DFT results

| compound | system | method | remark | isotropic ²⁹Si hyperfine coupling a [MHz] | axial ²⁹Si hyperfine coupling b (A∥ = a + 2b) [MHz] |
|---|---|---|---|---|---|
| diamond cubic Si | germanium–vacancy complex (Ge(Si)–V(Si)), charge +1, spin 1/2, about Cs symmetry, nucleus: Si with 4 Si at 2.36 Å, 5.92 Å from the atom with the most spin | r²SCAN on HSE06 geometries | sensitive to the k-mesh; the isotropic part lacks core polarization | -13.0 | -2.09 |